Computed values

crystal, space group, theory, K0 [GPa]
hafnium zirconium aluminum carbide (HfZr₂Al₁₂C₁₂), P3m1, r2SCAN meta-GGA, 181
LaLu₂O₃N, Pnma, r2SCAN meta-GGA, 140
Na₃SbO, Cm, r²SCAN+rVV10, 26
potassium aluminum telluride (K₃AlTe₃), P2₁/c, r²SCAN+rVV10, 16
yttrium rhodium oxide (YRhO₃), Pnma, r2SCAN meta-GGA, 206
TiVN2, R-3m, DFT (PBEsol), 323
Ba₂Y₂(CN₂)₅, C2/m, DFT (PBEsol), 65
lead tantalum oxide (Pb₂Ta₂O₇), P2/c, r2SCAN meta-GGA, 118
Dy2O2S, P-3m1, r2SCAN meta-GGA, 132
scandium magnesium silicide (Sc₃Mg₁₂Si), P2₁/m, r2SCAN meta-GGA, 45
Cs₃Mo₃(PO₄)(SO₄)₅, P1, r²SCAN+U, 27
HfNb₃Mn₄Fe₂Si₂, Cm, r2SCAN meta-GGA, 174